{"compound": "alpha-Ta2C", "space_group": "No. 164", "system": "neutral carbon vacancy defect, C-rich", "method": "DFT (r2SCAN)", "defect formation enthalpy ΔHf [eV]": 3.52}
{"compound": "LaCuOTe", "space_group": "P4/nmm", "system": "(102) surface, ending in CuO over Te", "method": "DFT (r2SCAN)", "surface formation energy [J/m2]": 0.49}
{"compound": "C-type Y2O3", "system": "vacancy–zirconium defect pair (Vac_{O}–Zr_{Y})", "method": "hybrid DFT (HSE06)", "remark": "shallow levels aren't counted", "q_max (most positive stable charge) [e]": 3, "min. stable charge state [e]": -2}
{"compound": "orthorhombic Bi2SiO5", "space_group": "No. 36", "system": "self-trapped electron polaron", "method": "DFT (r2SCAN)", "remark": "no self-trapped carrier was found", "self-trapping energy EST [eV]": 0.00}
{"compound": "iridium zinc boride (Ir2ZnB2)", "space_group": "No. 139", "system": "(001) facet, outermost layer Zn, subsurface Ir and, on the other side, outermost layer Ir, subsurface 2 B", "method": "DFT (r2SCAN)", "surface energy γ̄ (mean of top and bottom surfaces) [J/m2]": 2.17, "mean tensile surface stress averaged over in-plane directions [N/m]": 2.7}
{"compound": "YTa2N4", "space_group": "Cmcm", "system": "(100) surface, ending in YTa2N4 over YTa2N4", "method": "DFT (r2SCAN)", "work function Φ [eV]": 3.14}
{"compound": "B6 Ba7 Fe1 O18", "space_group": "No. 2", "method": "DFT (r2SCAN)", "local magnetic moment on Fe [Bohr magnetons]": 3.31}
{"compound": "zircon-type HfSiO4", "system": "nitrogen dopant on an oxygen site", "method": "hybrid DFT (HSE06)", "remark": "N_O(+5) may not be converged; the host may rearrange around N_O(+5)", "metastable E(5+/4+) - E_VBM [eV]": 0.95, "metastable E_CBM - E(5+/4+) [eV]": 6.29}
{"compound": "w-AlN", "system": "vacancy–zinc defect pair (Vac_{Al}–Zn_{Al})", "method": "DFT (r2SCAN)", "remark": "Zn_Al–v_Al(-4) may not be converged; Zn_Al–v_Al can rearrange into a lower defect; v_Al can rearrange into a lower defect", "Eb ((Zn_{Al}–Vac_{Al})′′′′ from Zn_{Al}′ + Vac_{Al}′′′, positive if bound) [eV]": -1.45}
{"compound": "BaSnGeO5", "space_group": "C2/c", "system": "(110) surface, ending in O over Ba", "method": "DFT (r2SCAN)", "outward shift δz of outer O atoms with respect to mid-slab [angstrom]": -0.36}
{"compound": "MnIr0.5Rh0.5", "space_group": "No. 221", "system": "random mixed crystal", "method": "DFT (r2SCAN)", "energy of mixing [meV atom⁻¹]": 44.8, "Ω (regular solution model) [eV per shared site]": 0.359, "net spin moment ms [μB/atom]": 0.00, "mass per unit volume [g/cc]": 12.06, "relative excess volume V^E/V_Vegard [%]": 0.7}
{"compound": "Ge-I", "system": "silicon–sulfur defect pair (Si_{Ge}–S_{Ge})", "method": "DFT (r2SCAN)", "Eb ((S_{Ge}–Si_{Ge})•• from S_{Ge}•• + Si_{Ge}×, positive if bound) [eV]": -0.04, "Eb ((S_{Ge}–Si_{Ge})• from S_{Ge}• + Si_{Ge}×, positive if bound) [eV]": -0.01}
{"compound": "Al1 P1 S4", "space_group": "No. 112", "system": "silicon dopant on an aluminum site", "method": "r2SCAN+rVV10 with HSE06 band edges", "E(+/0) - E_VBM [eV]": 2.25, "E_CBM - E(+/0) [eV]": 1.48, "E(0/-) - E_VBM [eV]": 3.22, "E_CBM - E(0/-) [eV]": 0.50}
{"compound": "Ca1 O1 S1 Zn1", "space_group": "No. 186", "system": "(11-20) facet, outermost layer Ca1 O1 S1 Zn1, subsurface Ca1 O1 S1 Zn1, from the bulk band edges", "method": "hybrid DFT (HSE06)", "conduction band minimum below the vacuum level [eV]": 1.66}
{"compound": "ZrFe4Al8", "space_group": "I4/mmm", "system": "(100) surface, ending in ZrAl4 over Al and, on the other side, ending in Al over Al and 4 Fe", "method": "DFT (r2SCAN)", "surface energy γ̄ (mean of top and bottom surfaces) [J/m2]": 1.76, "mean tensile surface stress averaged over in-plane directions [N/m]": 1.7}
{"compound": "Mg2 P4 Si1 Sn1", "space_group": "No. 82", "system": "oxygen dopant on a phosphorus site, in the growth that favours it most", "method": "r2SCAN with HSE06 band edges", "E_f(q = +1, EF = E_VBM) [eV]": 1.22, "E_f(q = 0, EF = E_VBM) [eV]": 2.16, "E_f(q = -1, EF = E_VBM) [eV]": 3.44}